First-principles data

r2SCAN+rVV10 run on hydroxylated rutile SnO2(110), with 4.7 terminal OH and 4.7 bridging OH per nm², Cl atom (in Cl5Si2; bonded to Si; one of 5 alike) of the adsorbed product of the step O-H* + Si2Cl6 → O-Si(SiCl3)Cl2* + HCl (SiCl3 = trichlorosilyl), coverage 0.78 per nm² (remark: the product may have lower forms) finished: d_Cl-Si = 2.04 Å, Δz above the uppermost heavy atom of the adsorbate-free surface = 2.5 Å